First-principles data

Compound & Space group & Theory & (ρλ)_max (worst transport axis) [×10⁻¹⁶ Ω m²] \\
\hline
Mo$_2$Ni & No. 139 & r2SCAN & 11.4 \\
Ta$_3$Pd$_2$ & No. 139 & r2SCAN & 22.8 \\